DFT results

crystal & space group & system & method & isotropic component of the boron-11 hyperfine interaction [MHz] & ¹¹B anisotropic hyperfine constant b (A∥ = a + 2b) [MHz] & ¹¹B quadrupolar coupling constant CQ [MHz] & spin density integrated over the atom's Voronoi cell [electrons] \\
\hline
BN & F-43m & interstitial B, charge 0, spin 1/2, about C2v symmetry, nucleus: B with 4 N at 1.52 to 1.57 Å, 4.51 Å from the atom with the most spin, mean of 4 alike & PBEsol on HSE06 geometries & 5.95 & 0.76 & 0.21 & 0.006 \\